Computed values

At the SevenNet-0 (machine-learned potential) level, trigonal In<sub>2</sub>GaPAs<sub>2</sub> (P3m1, no. 156) shows an energy of formation of -0.26 eV/atom.
At the PBEsol level, cubic Hf<sub>3</sub>ZrC<sub>4</sub> (Pm-3m, no. 221) shows an energy of formation of -1.01 eV/atom.
According to PET-OMat-S (machine-learned potential), orthorhombic Rh<sub>2</sub>Co<sub>2</sub>NiPtAl<sub>6</sub> (Imm2, no. 44) has an energy of formation of -0.80 eV/atom.
According to PET-OMat-S (machine-learned potential), orthorhombic HfZrWN<sub>3</sub> (Imm2, no. 44) has an energy of formation of -1.20 eV/atom.
At the PBE+D3(BJ) level, InGa3Sb3As (Amm2) shows an energy of formation of -0.13 eV/atom.
At the r2SCAN level, orthorhombic Ti<sub>4</sub>PdPt<sub>3</sub>Sn<sub>2</sub>Si<sub>2</sub> (Cmm2, no. 35) shows an energy of formation of -0.90 eV/atom.
According to MACE-MPA-0 (machine-learned potential), a 2D slab of hexagonal MoPBr (P6<sub>3</sub>mc, no. 186) (1-layer) (remark: doubtful: it includes the strain energy of another functional's geometry) has an energy of formation of -0.14 eV/atom.
In experiments on TiO2 (TiO2 type), the formation enthalpy is -3.26 eV/atom. According to PBEsol, baddeleyite-type titanium dioxide has an energy of formation of -3.13 eV/atom.
According to LDA, orthorhombic InGaAlAs<sub>3</sub> (Imm2, no. 44) (remark: doubtful: it includes the strain energy of another functional's geometry) has an energy of formation of -0.33 eV/atom.
According to PBEsol, trigonal Sc<sub>2</sub>Ga<sub>3</sub>AlN<sub>6</sub> (P3m1, no. 156) has an energy of formation of -0.98 eV/atom.
According to PBE+D3, orthorhombic Hg<sub>2</sub>ZnTe<sub>3</sub> (Imm2, no. 44) has an energy of formation of -0.21 eV/atom.
At the PET-OMat-S (machine-learned potential) level, cubic Al<sub>3</sub>GaAs<sub>4</sub> (Pm-3m, no. 221) shows an energy of formation of -0.14 eV/atom.